Simulation summary

At the r2SCAN (on a learned potential's structures, which DFT didn't relax again where its forces were small, with any size correction from that potential's own relaxations) level, Pb₂OF₂ (space group P4₂/nmc) shows a migration barrier for F by vacancies in all three directions of 0.41 eV.